DFT results

H4GeNBr3 [R3], in the unit cell of H4GeNCl3 by rev-vdW-DF2 (remark: doubtful: it relaxed to a cell whose proportions differ from the given one's by over 8%) -> computed minimum direct band gap 0.536 eV
C3H12AlN [R3m], (11-20) in-plane biaxial strain of +3.6% by DFT-LDA (remark: doubtful) -> hole effective mass mh* harmonically averaged over directions 3.272 m_e
Ba3As2S8 [P-3m1], +0.75% biaxial strain in the (0001) plane by GGA-PBEsol -> computed band-gap energy 0.9 eV
Cu2InAlS2TeSe [P1] by HSE -> computed minimum direct band gap 1.654 eV
NiSn8 [P-62m] by HSE -> computed band-gap energy 0.0 eV
Na2PdNiO4 [P2/m], spiral order, spins rotating in 120° steps by GGA-PBEsol -> mean density of states in a window of roughly ±0.4 eV centred on EF 0.403 states/eV per atom, maximum local spin moment 1.398 Bohr magnetons, energy measured from the state obtained with initially parallel spins 15.74 meV per Ni atom
Ag2Al2S3Te [C2], uniaxial strain ∥ [001]: +1.6% by HSE -> volume 24 Å3/atom
MnPt3Ni12 [P4/mmm] by GGA-PBEsol -> B0 224 GPa
Mg2Cd3SeTe4 [I4mm] by r²SCAN -> crystal density 6.106 g/cm3, ⟨dNN⟩ 2.893 angstrom, a 4.214 angstrom, unit cell dimension c 29.87 angstrom, mean distance d_avg of the 6 nearest atoms from the Mg site 2.983 angstrom
Pb2Zn2SSe3 [R3m] by r²SCAN -> electron effective mass m* 0.74 m_e
HfZrN2 [P-6m2] by r2SCAN+SOC -> mean density of states in a window of roughly ±0.2 eV centred on EF 0.259 states/eV per atom
Sr2Pt4AgP3 [P-4m2] by GGA-PBEsol (remark: doubtful) -> mean density of states in a window of roughly ±0.2 eV centred on EF 0.413 states/eV per atom
C4H12Sb10S8 [P-1], at 2 GPa by HSE06+D3 (remark: doubtful: the result may have an error that comes from the set-up or the analysis) -> mean first-shell distance at the Sb site 2.348 angstrom
TiAu4Zn3 [I41/amd] by SG4 -> mean density of states in a window of roughly ±0.4 eV centred on EF 0.547 states/eV per atom, energy difference ΔE with respect to the P4/mmm ordered configuration 15.88 meV per atom
Mg2Cd2S3Se [C2] by HSE -> crystal density 3.741 g/cm3, ⟨dNN⟩ 2.492 angstrom, a 11.63 angstrom, unit-cell parameter b 11.70 angstrom, unit cell dimension c 8.249 angstrom, ∠(a, c) of the conventional cell 134.8 °
α-cristobalite GeO2 [P41212] by DD-RSH-CAM -> computed band-gap energy 7.8 eV; vs experiment: GeO2 (amorphous): optical gap = 5.6 eV (absorption edge, fused glass)
Fe2Au5Si [Pbam], on the lattice of Fe2Rh5Si by HSE -> net spin moment 0.8 μB/atom
TaP [I41md], (100) in-plane biaxial strain of +1.5% by SCAN -> reflectance R at λ = 589 nm 47.20 %, refractive index at 589 nm 4.140, extinction coefficient at 589 nm 2.223, refractive index at 193 nm 2.544, extinction coefficient at 193 nm 2.658
Nb2MoReSe8 [P3m1], in the unit cell of Nb2MoReS8 by r²SCAN -> mean density of states in a window of roughly ±0.4 eV centred on EF 0.403 states/eV per atom, spin polarization ratio near the Fermi energy 2.06 %, maximum local spin moment 0.523 Bohr magnetons
Tl3ErV2O8 [P-3m1] by r2SCAN+SOC (remark: doubtful) -> hole effective mass mh* harmonically averaged over directions 1.161 m_e
BaAg2MnS4 [I222] by OFR2 -> mean density of states in a window of roughly ±0.2 eV centred on EF 0.367 states/eV per atom, spin polarization ratio near the Fermi energy 83.39 %, maximum local spin moment 2.994 Bohr magnetons
Sc3Sb2Te [P63/mmc], uniaxially strained by +2% along [1-100], zero transverse strain by r²SCAN -> mean density of states in a window of roughly ±0.4 eV centred on EF 0.430 states/eV per atom, strain energy Es 3.406 meV per atom, uniaxial tensile stress (negative in compression) 2.197 GPa
WNbSi4C6 [P3m1] by vdW-DF2 -> mean density of states in a window of roughly ±0.4 eV centred on EF 0.334 states/eV per atom
NaAuTe2 [C2/m], (001) in-plane biaxial strain of +2% by GGA-PBEsol -> computed band-gap energy 0.0 eV